Calculated properties

Calculations on orthorhombic Zn₃VNb₂Ti₆ [Cmmm, orthorhombic] (-1.2% biaxial strain in the (001) plane) with SOGGA11 yield a volume of 16.9 Å³/atom.